DFT results

Compound; Symmetry; System; Method; Remark; Result
MnRuZn4; Immm, orthorhombic; -; HSE06; not the ground state; formation energy -0.15 eV/atom
RuCo; Pmma; -; PBEsol; -; volume 11.7 Å³/atom
HfCo2Sn; Pm-3m, cubic; -; r2SCAN; doubtful: it includes the strain energy of another functional's geometry; energy relative to the Fm-3m order 166.7 meV/atom
Pt4Ag3Sn; I4/mmm, tetragonal; -; AM05; doubtful: the k-mesh, or the interpolation on it, may be too coarse; density of states within about 0.2 eV of the Fermi level 0.350 states/eV per atom
Mn5Co; Cmmm, orthorhombic; -; LDA; doubtful; "density of states within about 0.2 eV of the Fermi level 1.295 states/eV per atom; spin polarisation near the Fermi level -6.24 %; largest spin moment on one atom 0.875 μB"
HfZr2C2; P3m1; -; LDA; -; density of states within about 0.2 eV of the Fermi level 0.255 states/eV per atom
PbSn2Se3; Immm, orthorhombic; +0.75% biaxial strain in the (001) plane; HSE06; -; "energy relative to the unstrained cell 0.199 meV/atom; mean in-plane stress, positive in tension 0.424 GPa"
ordered PbSe0.5Te0.5; -; two-dimensional crystal; rMS-RPBEl; -; hole mass (harmonic mean over directions) 0.133 m_e